When Ag₂CdO₄ (Fd3̄m) is calculated with r2SCAN meta-GGA, the maximum local magnetic moment is 0.73 μ_B, the magnetisation μ_0M is 0.47 T, the abs(P(E_F)) is 50 % and the ferromagnetic stabilization energy relative to the lowest competing magnetic order is 4 meV per magnetic atom.